{"formula": "Al2La3I2", "sg": "P-1", "case": "Si dopant on an Al site (3-fold site), site fraction 1/8", "xc": "AM05", "electronic density of states near the Fermi level (within about 0.4 eV) [states/eV per atom]": 0.663}
{"formula": "Al2CaSe4", "sg": "I422", "xc": "PET-MAD-S 1.6 (machine-learned potential)", "lowest ω_opt(Γ) (< 0 if imaginary) [cm-1]": 61.33}
{"formula": "Zn3MgSeTe3", "sg": "Cm", "case": "neutral missing Zn atom (next to 4 Te), 32-atom simulation cell, with respect to the elemental phases", "xc": "DFT-LDA", "remark": "doubtful: it includes the strain energy of another functional's geometry", "ΔEf [eV]": 2.46}
{"formula": "MnC4N6", "sg": "P42/mnm", "case": "B substituting for C, 12.5% B", "xc": "PBEsol+SOC", "remark": "not the ground state", "total spin moment ms of the cell [μ_B]": 8.997, "maximum atom-resolved spin moment [μ_B]": 4.420, "largest orbital moment magnitude on any atom [μ_B]": 0.027}
{"formula": "IrRb4O4", "sg": "C2/m", "case": "neutral interstitial O, 36-atom simulation cell, with respect to the elemental phases", "xc": "r²SCAN", "ΔEf [eV]": -0.45}
{"formula": "chalcopyrite CdGeAs2", "sg": "I-42d", "xc": "mBJ", "computed widest band gap in the vicinity of the Fermi level [eV]": 0.566, "computed E_LUMO − E_HOMO [eV]": 0.566, "measured": "band gap = 0.53 eV (0 K)"}
{"formula": "CuAu4", "sg": "I4/mmm", "xc": "DFT-LDA", "computed VBM–CBM gap [eV]": 0.00}
{"formula": "AgPt3La2Ge4", "sg": "C222", "xc": "GGA-PBEsol", "electronic density of states near the Fermi level (within about 0.4 eV) [states/eV per atom]": 0.467}
{"formula": "NiRuMo", "case": "film with its surfaces parallel to the (010) planes, thickness: approx. 8 Å, indexing: ordered cell, substitution: Co for outermost Ni", "xc": "DFT-LDA", "electronic density of states near the Fermi level (within about 0.2 eV) [states/eV per atom]": 1.157, "spin polarization near the Fermi level [%]": -14.57, "maximum atom-resolved spin moment [μ_B]": 1.056}
{"formula": "RbC3O3", "sg": "C2/m", "xc": "r²SCAN", "optical absorption threshold at 10 per micron [eV]": 1.269, "reflectance R at λ = 589 nm [%]": 47.36, "index of refraction n for 589 nm light": 0.873, "k at 589 nm": 1.768, "index of refraction n for 193 nm light": 1.314, "k at 193 nm": 0.026}
{"formula": "Ni3PtCo3Fe", "sg": "R-3m", "xc": "HSE12", "electronic density of states near the Fermi level (within about 0.4 eV) [states/eV per atom]": 0.250, "spin polarization near the Fermi level [%]": -40.01, "maximum atom-resolved spin moment [μ_B]": 3.404}
{"formula": "Tl2RbF7", "sg": "Cmmm", "xc": "PET-MAD-S 1.6 (machine-learned potential)", "volume per atom [Å^3/atom]": 16.9}
{"formula": "CuAl2Se4", "sg": "I-42m", "case": "(101) surface, 14.3 Å film", "xc": "SOGGA", "E_vac − EF [eV]": 5.67}
{"formula": "Mg2YPd5", "sg": "I4/mmm", "case": "neutral Pd vacancy (next to 4 Mg, 6 Pd and 2 Y), 32-atom cell", "xc": "r²SCAN", "electronic density of states near the Fermi level (within about 0.4 eV) [states/eV per atom]": 0.334}
{"formula": "Au2Pt3", "case": "film with its surfaces parallel to the (0001) planes, film thickness ~12 Å, {111}-oriented with respect to the parent cubic axes, Pd in place of the outermost Pt", "xc": "GGA-PBEsol", "electronic density of states near the Fermi level (within about 0.2 eV) [states/eV per atom]": 0.995}
{"formula": "Mo3Ir", "sg": "Pm-3n", "case": "Hf substituting for Mo, 16.7% Hf", "xc": "r2SCAN+D3(BJ)-ATM", "electronic density of states near the Fermi level (within about 0.4 eV) [states/eV per atom]": 0.937}
{"formula": "PdCoSi", "sg": "P4/nmm", "case": "neutral missing Pd atom, 24-atom host supercell", "xc": "r2SCAN+rVV10", "electronic density of states near the Fermi level (within about 0.4 eV) [states/eV per atom]": 0.832}
{"formula": "AlCo2Si2", "sg": "P-3m1", "case": "Nb dopant on an Al site, site fraction 1/6", "xc": "HISS", "electronic density of states near the Fermi level (within about 0.4 eV) [states/eV per atom]": 0.166}
{"formula": "AlCoLa2O6(11-20) surface", "sg": "R-3", "case": "t_film = 8.0 Å", "xc": "MACE-MPA-0 (machine-learned potential)", "surface energy σ [J/m^2]": 0.80}
{"formula": "chalcopyrite GaAgTe2", "case": "In dopant on a Ga site, site fraction 1/8", "xc": "PET-OMAD-S+D3(BJ) (machine-learned potential)", "ΔE_sub [eV]": 0.12}
{"formula": "Zn3Fe4", "case": "film with its surfaces parallel to the (001) planes, film thickness ~10 Å, {100}-oriented with respect to the parent cubic axes, Hg in place of the outermost Zn", "xc": "HSE", "remark": "doubtful", "E_vac − EF [eV]": 4.26}
{"formula": "ordered Hf0.375Ti0.625N", "sg": "R-3m", "case": "O dopant on a N site (site 3 of 4), 12.5% O doping", "xc": "HSE", "electronic density of states near the Fermi level (within about 0.4 eV) [states/eV per atom]": 0.314}
{"formula": "Pt7Mg3", "sg": "C2/m", "xc": "SevenNet-0 (machine-learned potential)", "Voigt–Reuss–Hill shear modulus [GPa]": 37.12, "E_Hill [GPa]": 103.7, "Hill-averaged Poisson ratio": 0.396, "longitudinal sound speed in the polycrystalline material [km s⁻¹]": 3.769, "transverse acoustic velocity vT in polycrystalline form [km s⁻¹]": 1.562, "Debye temperature (elastic) [K]": 210.1}
{"formula": "Zn4Ni5Cr(110) surface", "sg": "P4/mmm", "case": "t_film = 5.5 Å", "xc": "HSE", "computed VBM–CBM gap [eV]": 0.00}